DFT results

According to transition-state theory on optB88-vdW//r2SCAN+rVV10 (no better than guessing on published processes), the initial uptake of (cyclopentadienyl)tris(dimethylamido)hafnium after the inhibitor 3-hexyne (100 Pa; a layer with a one-molecule gap in each cell wherever it stays) on bare Cu(111) vs. a-HfO$_2$ (6.7 OH/nm²) (precursor partial pressure 10 Pa) (remark: r2SCAN+rVV10 missed its lab check on sticking probabilities; first steps on ideal surfaces, not a film's selectivity; one patch of a glass that a learned potential made; this approach missed its lab check on selectivity; uptake on Cu(111) is rough) has a log10 of the uptake rate on Cu(111) over that on HfO2 (150 °C) of -0.1, a log10 of the uptake rate on Cu(111) over that on HfO2 (250 °C) of -0.8 and a log10 of the uptake rate on Cu(111) over that on HfO2 (350 °C) of -1.6.